Computed values

formula  space group  theory  result  observed
intermetallic YNiIr₄  #187  DFT-r2SCAN  mass density 15.42 g/cm^3; signed distance to the hull of all other phases (positive above) 41 meV/atom; cohesive energy 6.61 eV atom⁻¹; density of states at the Fermi energy 0.75 per eV per atom  -
Cu₄Y₅Si₄Br₂  #164  DFT-PBE  mass density 4.84 g/cm^3; signed distance to the hull of all other phases (positive above) -16 meV/atom; cohesive energy 4.66 eV atom⁻¹; density of states at the Fermi energy 0.64 per eV per atom  -
CoRuMoO₆ (cobalt ruthenium molybdenum oxide)  #102  r2SCAN+rVV10  mass density 6.56 g/cm^3; cohesive energy 5.51 eV atom⁻¹; density of states at the Fermi energy 0.041 per eV per atom  -
CuZn₂AlSe₄ (copper zinc aluminum selenide)  #82  r2SCAN+rVV10  mass density 5.10 g/cm^3; signed distance to the hull of all other phases (positive above) 2 meV/atom; cohesive energy 3.54 eV atom⁻¹  -
LiNaSiO₃  #9  DFT-r2SCAN  mass density 2.64 g/cm^3; signed distance to the hull of all other phases (positive above) 4 meV/atom; cohesive energy 5.28 eV atom⁻¹  -
MgK₂GeO₄  #82  r2SCAN+U  mass density 3.22 g/cm^3  -
TiNiGe (titanium nickel germanide)  #186  DFT-r2SCAN  mass density 7.01 g/cm^3; signed distance to the hull of all other phases (positive above) 354 meV/atom; cohesive energy 4.80 eV atom⁻¹; density of states at the Fermi energy 0.27 per eV per atom  TiNiGe (NiTiSi type, Pnma): density 7.11 g/cm³ (293 K, X-ray density, X-ray diffraction)
LiTa₂C₃ (lithium tantalum carbide)  #12  DFT-r2SCAN  mass density 10.12 g/cm^3; signed distance to the hull of all other phases (positive above) 358 meV/atom; cohesive energy 6.85 eV atom⁻¹; density of states at the Fermi energy 0.40 per eV per atom  -
Li₅C₃S₂  #164  DFT-PBE  mass density 1.40 g/cm^3; signed distance to the hull of all other phases (positive above) 111 meV/atom; cohesive energy 4.48 eV atom⁻¹; density of states at the Fermi energy 0.16 per eV per atom  -
AgMnRuBr₆ (silver manganese ruthenium bromide)  #149  r2SCAN+U+rVV10  mass density 5.30 g/cm^3; signed distance to the hull of all other phases (positive above) 38 meV/atom  -
Ba2FeF6  I4/mmm  r2SCAN+U  mass density 5.34 g/cm^3; signed distance to the hull of all other phases (positive above) 6 meV/atom  -
LuCo2Cr3S8  R-3m  DFT-r2SCAN  mass density 4.53 g/cm^3; signed distance to the hull of all other phases (positive above) 53 meV/atom; cohesive energy 4.52 eV atom⁻¹  -